Calculated properties

compound & case & functional & remark & result \\
\hline
hydrogen-passivated germanium (110) surface outside the reaction site & reaction GeH4(g) → GeH3* + H* (dissociative adsorption) at two bonded surface atoms (bare Ge and bare Ge), 1.36 nm² surface cell & rev-vdW-DF2//r2SCAN+rVV10 & r2SCAN+rVV10 missed its lab check on barriers & barrier height referenced to the adsorbed state 0.89 eV; transition-state energy relative to the separated reactants 0.62 eV; reverse activation energy 1.97 eV; ΔE‡_overall, largest rise from any state to a subsequent one 0.89 eV \\
hydroxylated monoclinic HfO$_{2}$($\bar{1}$11) with 2.3×10¹⁴ cm⁻² terminal and 2.3×10¹⁴ cm⁻² bridging OH groups & reaction O-H* + GaEt3 → O-GaEt2* + C2H6 (first ligand exchange), 1.31 nm² surface cell & r2SCAN+rVV10 & this method missed its lab check on barriers; a higher saddle may lie on the way; other bonds change too & barrier height referenced to the adsorbed state 0.78 eV; transition-state energy relative to the separated reactants -0.84 eV; reverse barrier height with respect to the products in their adsorbed state 0.90 eV \\